WMoO6 (space group P21) was studied in PET-OMAD-S (machine-learned potential), where its shear modulus (Hill average) equals 45.70 GPa, its Young's modulus (Hill average) equals 110.8 GPa, its Poisson's ratio (Hill average) equals 0.212, its longitudinal speed of sound in a polycrystal equals 4.687 km/s, its transverse speed of sound in a polycrystal equals 2.833 km/s and its elastic Debye temperature equals 389.7 K.